Calculated properties

Crystal & Space group & Theory & Mean distance from Bi to its 7 nearest neighbours [Å] & Mean distance from As to its 7 nearest neighbours [Å] \\
\hline
Mg3BiAs & C2/m, no. 12 & PBEsol & 2.944 & 2.849 \\